DFT results

Formula	Symmetry	System	Functional	Remark	Result
Ti(CH3CH(CH3)O)2N adsorbed on N/Ti-terminated TiN(100)	-	-	rev-vdW-DF2	-	d(C–O) in the adsorbate 1.43 Å; d(Ti–N) in the adsorbate 1.74 Å
CCHCHCHCCHCHC adsorbed on Rh(111) with an O precoverage of 6.0 nm⁻²	-	supercell area of 1.01 nm²	r2SCAN+rVV10//rev-vdW-DF2	the same calculation in rev-vdW-DF2 missed its lab check on clean surfaces; the layer rearranges into a higher form than its reference, and a lower one may exist; the slab's lower magnetic state isn't used	formation energy referenced to gas-phase CH$_{4}$ and H$_{2}$ 9.99 eV; change in adsorption energy relative to the clean surface (positive = weaker binding) 1.85 eV
Ir	Fm-3m	dissolved W	PBEsol on r2SCAN geometries	the same calculation in r2SCAN missed its lab check on differences between solutes	activation energy for vacancy-mediated diffusion at equilibrium, referenced to the most stable site 5.11 eV
Ti–O bond cleavage in Ti(OH)$_{3}$-OTi(OH)$_{3}$ (a cluster model of TiO$_{2}$) by Cl⁻ in aqueous solution	-	1 M etchant, 3 more waters treated explicitly, bond from the metal to the incoming group forms first	r2SCAN-D4/SMD//B3LYP-D4	this method missed its lab check; includes the metal's uptake of water; the metal may hold too few waters; forms with a further bridge, which can be much lower, were left out	Gibbs free energy of association of the separated reactants into the reactant complex at 25 °C -15.2 kJ/mol; G(TS1) − G(separated reactants) for Ti–Cl formation at 25 °C 47.2 kJ/mol; Gibbs free energy of the intermediate (bond intact, new non-water ligand on the metal) relative to the separated reactants at 25 °C 29.7 kJ/mol; Gibbs energy at 25 °C of the second transition state, where the titanium–oxygen bond breaks, referenced to infinitely separated reactants 45.2 kJ/mol; Gibbs energy ΔG of the post-reactive complex relative to the reactants at infinite separation (25 °C) 29.2 kJ/mol
gas-phase dissociative ionization e⁻ + NiF(acac) → Ni(acac) + F⁺ + 2 e⁻	-	acac: acetylacetonato	r2SCAN-D4//ωB97X-D3(BJ)	not checked against measurements	thermodynamic threshold energy at 0 K 22.32 eV
CH3CC adsorbed on N-terminated ε-TaN(10-11)	-	-	RPBE//rev-vdW-DF2	the same calculation in rev-vdW-DF2 missed its lab check	formation energy referenced to gas-phase CH$_{4}$ and H$_{2}$ 3.33 eV
gas-phase fragmentation of the RuO$_{2}$H$_{2}$⁻ anion to H⁻ and neutral RuO$_{2}$H	-	-	ωB97M-V//ωB97X-D3(BJ)	not checked against measurements	reaction energy for dissociation at 0 K 4.36 eV
amorphous oxide with a metal composition of In:Ga:Zn = 1:2:1	-	O atom (neighbours Ga at 1.85 Å (which has 4 O), Zn at 1.91 Å (4 O), In at 2.15 Å (6 O)), no defects, quench #1, broadening = 1 eV, energy calibrated to expt. ZnO peak	r2SCAN with half a core hole	such values missed their lab check; a learned potential made the glass	onset energy of the oxygen K-edge NEXAFS spectrum at the 0.25 Mb level 532.49 eV; centroid energy of the O K-edge absorption spectrum between 528 and 548 eV 538.58 eV; O K-edge XANES peak energy (peak 1 of 3) 534.2 eV; O K-edge absorption peak energy (2nd of 3 peaks) 536.1 eV; O K-edge photoabsorption peak location (no. 3 of 3) 543.2 eV